Simulation summary

When NaAgMgSnS4 (space group I-4) is calculated with r2SCAN (remark: without LO-TO splitting), the maximum zone-center phonon frequency (no LO-TO splitting) is 347 1/cm. We ran GFN1-xTB (tight binding) on B8 AlP (external pressure of 2 GPa) (remark: without LO-TO splitting) and found that its maximum zone-center phonon frequency (no LO-TO splitting) is 279 1/cm.